Computed values

crystal  symmetry  case  functional  result
RbPb2AsBr2  P-6m2  -  DFT-r2SCAN  directional harmonic mean hole mass ⟨1/mh*⟩⁻¹ 0.454 m0
ZrN  P63/mmc  (10-10) surface, 10.9 Å film  PET-OMat-S (machine-learned potential)  surface energy 1.51 J m-2
WC-type MoN  -  -  DFT-r2SCAN  density of states N(E) averaged over approximately EF ± 0.2 eV 0.541 states/eV per atom; average vF 6.360 10⁵ m/s
WO2  -  thin (100)-oriented layer, about 10 Å thick, with S for the outermost O  DFT-PBEsol  E_vac − EF 4.72 eV